orthorhombic AgInSeS in I2_12_12_1, (101) facet, Ag termination above S, from the bulk band edges; r2SCAN+rVV10; E_vac − E_VBM 5.72 eV